Calculated properties

| Crystal | Space group | Case | Theory | Remark | Result |
|---|---|---|---|---|---|
| ScAl | #221 | copper diffusing by the vacancy mechanism, Al-site species + V_Al pair, chemical-potential range cut off by elemental precipitation or spontaneous vacancies, stability against other compounds not imposed | RPBE on r²SCAN geometries | the same calculation in r2SCAN missed its lab check; the whole cell distorts, so it may depend on the cell's size; diffusion in real samples may be far faster | Ea for diffusion, equilibrium cv, Sc-rich 2.81 eV; Ea for diffusion, equilibrium cv, Al-rich 3.67 eV |
| hafnium monocarbide | #225 | iron diffusing by the vacancy mechanism, C-site species + V_C pair, chemical-potential range cut off by elemental precipitation or spontaneous vacancies, stability against other compounds not imposed | r²SCAN | this method missed its lab check; diffusion in real samples may be far faster | Ea for diffusion, equilibrium cv, Hf-rich 2.70 eV; Ea for diffusion, equilibrium cv, C-rich 4.14 eV |
| vanadium aluminium carbide | #194 | niobium diffusing by the vacancy mechanism, replacing aluminum, with an aluminum-site vacancy as its partner | PBEsol on r²SCAN geometries | the same calculation in r2SCAN missed its lab check; diffusion in real samples may be far faster | Q with thermal equilibrium vacancies (relative to bulk Al) 4.01 eV |